Calculated properties

## monoclinic Sr2Ca2SiGeO8 (space group C2, monoclinic)
vdW-DF-cx results
remark: doubtful: it includes the strain energy of another functional's geometry
Sr4SiGeO8–Ca4SiGeO8 mixing energy (F222 endmembers as reference): -2.146 meV per atom

## monoclinic Sr3CaSiGeO8 (space group C2, monoclinic)
r2SCAN+D3(BJ) results
Sr4SiGeO8–Ca4SiGeO8 mixing energy (F222 endmembers as reference): 9.085 meV per atom